DFT results

* MgO (Fm-3m), Li on Mg's site next to Li on Mg's site, charge -1, spin 1/2, about C2v symmetry: DD-PBE0 on HSE06 geometries (remark: HSE06, which gave the structure, may spread the hole too far) integrated spin density summed over all Li sites 0.00 electrons, integrated spin density summed over all Mg sites -0.01 electrons, integrated spin density summed over all O sites 1.01 electrons
* wurtzite ZnO (P63mc), Li on Zn's site next to Li on Zn's site, charge -1, spin 1/2, about C1 symmetry: r2SCAN on HSE06 geometries integrated spin density summed over all Li sites 0.00 electrons, integrated spin density summed over all O sites 0.93 electrons, integrated spin density summed over all Zn sites 0.07 electrons